DFT results

Q: What does r2SCAN+rVV10 give for C24H21F2NO3 (#1)?
A: The C11 is 16.9 GPa, the C12 is 11.3 GPa, the C13 is 12.3 GPa, the C22 is 24.9 GPa, the C23 is 9.7 GPa and the C33 is 35.0 GPa.

Q: What does DFT-r2SCAN give for CaMgAg5 (#119)?
A: The C11 is 101 GPa, the C12 is 68.0 GPa, the C13 is 44.9 GPa, the C33 is 127 GPa, the C44 is 18.1 GPa and the C66 is 32.1 GPa.

Q: What does DFT-r2SCAN give for LaCuZnP2 (#156)?
A: The C11 is 172 GPa, the C12 is 40.6 GPa, the C13 is 52.2 GPa, the C33 is 177 GPa, the C44 is 21.2 GPa and the C14 is 10.0 GPa.

Q: What does DFT-r2SCAN give for RbCuNpS3 (#63)?
A: The C11 is 96.2 GPa, the C12 is 18.0 GPa, the C13 is 14.6 GPa, the C22 is 40.9 GPa, the C23 is 16.0 GPa and the C33 is 122 GPa.

Task: estimate the DFT-r2SCAN result for Sc3Ru3SiP2 (#189).
Answer: C11 334 GPa, C12 108 GPa, C13 114 GPa, C33 294 GPa and C44 106 GPa

Q: What does DFT-r2SCAN give for Ca2Te3O8 (#15)?
A: The C11 is 70.4 GPa, the C12 is 16.7 GPa, the C13 is 5.6 GPa, the C22 is 64.3 GPa, the C23 is 8.5 GPa and the C33 is 59.7 GPa.

Task: estimate the r2SCAN+rVV10 result for Ba2La3S6 (C2/m).
Answer: C11 89.2 GPa, C12 29.9 GPa, C13 35.8 GPa, C22 89.9 GPa, C23 36.1 GPa and C33 77.4 GPa

Q: What does DFT-r2SCAN give for Sr2YCu3O7 (Pmmm)?
A: The C44 is 56.1 GPa, the C55 is 31.4 GPa and the C66 is 88.7 GPa.